## Ti3TaNb2Mo3Al3 in Cmm2
optB88-vdW results
remark: doubtful: it includes the strain energy of another functional's geometry
energy of mixing ΔE_mix (reference states: TiNbMoAl and TiTaMoAl, both in space group P4mm): 0.209 meV/atom